Ca₂Pt₂O₇ (calcium platinum oxide) (space group Fd3̄m) / DFT (r2SCAN) / interband contribution to ε2 at 0.5 eV 30 / interband contribution to ε2 at 0.75 eV 14 / interband contribution to ε2 at 1 eV 4.4 / interband contribution to ε2 at 1.25 eV 2.6 / interband contribution to ε2 at 1.5 eV 1.3 / interband contribution to ε2 at 2 eV 0.90
C₃N₂Zr₈ (space group C2/m) / DFT (r2SCAN) / interband contribution to ε2 at 0.5 eV 40 / interband contribution to ε2 at 0.75 eV 32 / interband contribution to ε2 at 1 eV 28 / interband contribution to ε2 at 1.25 eV 23 / interband contribution to ε2 at 1.5 eV 23 / interband contribution to ε2 at 2 eV 17
Rh4AuZnGa2 (space group P4/mmm) / DFT (r2SCAN) / interband contribution to ε2 at 3 eV 11 / interband contribution to ε2 at 5 eV 6.2
AsCaGeRu₂ (space group I4mm) / DFT (r2SCAN) / interband contribution to ε2 at 3 eV 11 / interband contribution to ε2 at 5 eV 7.7
intermetallic LiCaSn (space group P6̄m2) / DFT (r2SCAN) / interband contribution to ε2 at 3 eV 7.6 / interband contribution to ε2 at 5 eV 6.2
Zr₉Nb₄O₃ (zirconium niobium oxide) (space group P6₃/mmc) / DFT (r2SCAN) / interband contribution to ε2 at 0.5 eV 83 / interband contribution to ε2 at 0.75 eV 61 / interband contribution to ε2 at 1 eV 46 / interband contribution to ε2 at 1.25 eV 34 / interband contribution to ε2 at 1.5 eV 34 / interband contribution to ε2 at 2 eV 26
CHf₆N₅ (space group C2/m) / DFT (r2SCAN) / interband contribution to ε2 at 3 eV 1.2 / interband contribution to ε2 at 5 eV 4.0
intermetallic LaScMg₆ (space group P4/mmm) / DFT (r2SCAN) / interband contribution to ε2 at 0.5 eV 77 / interband contribution to ε2 at 0.75 eV 51 / interband contribution to ε2 at 1 eV 28 / interband contribution to ε2 at 1.25 eV 21 / interband contribution to ε2 at 1.5 eV 20 / interband contribution to ε2 at 2 eV 15
CaNiSb (space group Pnma) / DFT (r2SCAN) / interband contribution to ε2 at 3 eV 8.9 / interband contribution to ε2 at 5 eV 7.7
intermetallic LaCoZn₂Ga (space group P4/mmm) / DFT (r2SCAN) / interband contribution to ε2 at 0.5 eV 20 / interband contribution to ε2 at 0.75 eV 15 / interband contribution to ε2 at 1 eV 13 / interband contribution to ε2 at 1.25 eV 16 / interband contribution to ε2 at 1.5 eV 22 / interband contribution to ε2 at 2 eV 21
InGa3Al (space group C2/m) / DFT (r2SCAN) / interband contribution to ε2 at 3 eV 9.8 / interband contribution to ε2 at 5 eV 1.9
intermetallic SrMgAu₂ (space group Pnma) / DFT (r2SCAN) / interband contribution to ε2 at 0.5 eV 88 / interband contribution to ε2 at 0.75 eV 55 / interband contribution to ε2 at 1 eV 34 / interband contribution to ε2 at 1.25 eV 28 / interband contribution to ε2 at 1.5 eV 21 / interband contribution to ε2 at 2 eV 10
intermetallic ZrNb₃V₈ (space group P3m1) / DFT (r2SCAN) / interband contribution to ε2 at 0.5 eV 88 / interband contribution to ε2 at 0.75 eV 59 / interband contribution to ε2 at 1 eV 53 / interband contribution to ε2 at 1.25 eV 45 / interband contribution to ε2 at 1.5 eV 43 / interband contribution to ε2 at 2 eV 37
intermetallic TiRhPtCu (space group Pmmm) / DFT (r2SCAN) / interband contribution to ε2 at 0.5 eV 15 / interband contribution to ε2 at 0.75 eV 18 / interband contribution to ε2 at 1 eV 21 / interband contribution to ε2 at 1.25 eV 31 / interband contribution to ε2 at 1.5 eV 41 / interband contribution to ε2 at 2 eV 52
Y₂Pd₃P (yttrium palladium phosphide) (space group Fmmm) / DFT (r2SCAN) / interband contribution to ε2 at 3 eV 9.9 / interband contribution to ε2 at 5 eV 7.6
intermetallic CaAg₇Ga₅ (space group Imm2) / DFT (r2SCAN) / interband contribution to ε2 at 0.5 eV 143 / interband contribution to ε2 at 0.75 eV 86 / interband contribution to ε2 at 1 eV 56 / interband contribution to ε2 at 1.25 eV 43 / interband contribution to ε2 at 1.5 eV 30 / interband contribution to ε2 at 2 eV 21
SrMg3Pd2 (space group P6/mmm) / DFT (r2SCAN) / interband contribution to ε2 at 0.5 eV 92 / interband contribution to ε2 at 0.75 eV 40 / interband contribution to ε2 at 1 eV 27 / interband contribution to ε2 at 1.25 eV 16 / interband contribution to ε2 at 1.5 eV 8.8 / interband contribution to ε2 at 2 eV 4.7
intermetallic Ba₂Ag₃InGa₄ (space group P4̄m2) / DFT (r2SCAN) / interband contribution to ε2 at 3 eV 9.4 / interband contribution to ε2 at 5 eV 5.1
intermetallic Sr₅CaZn₆ (space group Cmmm) / DFT (r2SCAN) / interband contribution to ε2 at 3 eV 3.9 / interband contribution to ε2 at 5 eV 4.4
PaCo₅P₂ (protactinium cobalt phosphide) (space group Immm) / DFT (r2SCAN) / interband contribution to ε2 at 0.5 eV 35 / interband contribution to ε2 at 0.75 eV 29 / interband contribution to ε2 at 1 eV 34 / interband contribution to ε2 at 1.25 eV 43 / interband contribution to ε2 at 1.5 eV 36 / interband contribution to ε2 at 2 eV 31
intermetallic Y₂RuCu (space group P4/mmm) / DFT (r2SCAN) / interband contribution to ε2 at 0.5 eV 7.3 / interband contribution to ε2 at 0.75 eV 17 / interband contribution to ε2 at 1 eV 30 / interband contribution to ε2 at 1.25 eV 31 / interband contribution to ε2 at 1.5 eV 24 / interband contribution to ε2 at 2 eV 17
intermetallic ScPt₆Al (space group P4/mmm) / DFT (r2SCAN) / interband contribution to ε2 at 0.5 eV 13 / interband contribution to ε2 at 0.75 eV 26 / interband contribution to ε2 at 1 eV 36 / interband contribution to ε2 at 1.25 eV 37 / interband contribution to ε2 at 1.5 eV 26 / interband contribution to ε2 at 2 eV 29
CaSc3Ga4 (space group P4/mmm) / DFT (r2SCAN) / interband contribution to ε2 at 0.5 eV 7.1 / interband contribution to ε2 at 0.75 eV 14 / interband contribution to ε2 at 1 eV 26 / interband contribution to ε2 at 1.25 eV 31 / interband contribution to ε2 at 1.5 eV 30 / interband contribution to ε2 at 2 eV 24
intermetallic YIrIn₄ (space group Cmcm) / DFT (r2SCAN) / interband contribution to ε2 at 0.5 eV 60 / interband contribution to ε2 at 0.75 eV 39 / interband contribution to ε2 at 1 eV 30 / interband contribution to ε2 at 1.25 eV 29 / interband contribution to ε2 at 1.5 eV 27 / interband contribution to ε2 at 2 eV 22
Sc₆BiSb₅ (scandium bismuth antimonide) (space group C2/m) / r2SCAN+rVV10 / interband contribution to ε2 at 0.5 eV 4.8 / interband contribution to ε2 at 0.75 eV 4.6 / interband contribution to ε2 at 1 eV 14 / interband contribution to ε2 at 1.25 eV 17 / interband contribution to ε2 at 1.5 eV 17 / interband contribution to ε2 at 2 eV 16
intermetallic RhZn₃Ga (space group P2₁3) / DFT (r2SCAN) / interband contribution to ε2 at 3 eV 18 / interband contribution to ε2 at 5 eV 9.8
PrCo2P2 (space group I4/mmm) / DFT (r2SCAN) / interband contribution to ε2 at 0.5 eV 40 / interband contribution to ε2 at 0.75 eV 40 / interband contribution to ε2 at 1 eV 27 / interband contribution to ε2 at 1.25 eV 17 / interband contribution to ε2 at 1.5 eV 14 / interband contribution to ε2 at 2 eV 11
intermetallic FeBe₄Al (space group F4̄3m) / DFT (r2SCAN) / interband contribution to ε2 at 3 eV 15 / interband contribution to ε2 at 5 eV 15
intermetallic LaAg₂Zn₉ (space group R3̄m) / DFT (r2SCAN) / interband contribution to ε2 at 0.5 eV 69 / interband contribution to ε2 at 0.75 eV 45 / interband contribution to ε2 at 1 eV 48 / interband contribution to ε2 at 1.25 eV 43 / interband contribution to ε2 at 1.5 eV 38 / interband contribution to ε2 at 2 eV 37
Ir₂InB₂ (iridium indium boride) (space group I4/mmm) / DFT (r2SCAN) / interband contribution to ε2 at 3 eV 16 / interband contribution to ε2 at 5 eV 14
intermetallic YTa₂Al₄ (space group I4/mmm) / DFT (r2SCAN) / interband contribution to ε2 at 3 eV 13 / interband contribution to ε2 at 5 eV 12
Ba₂Cu₃Si₅ (barium copper silicide) (space group Ibam) / DFT (r2SCAN) / interband contribution to ε2 at 3 eV 15 / interband contribution to ε2 at 5 eV 8.3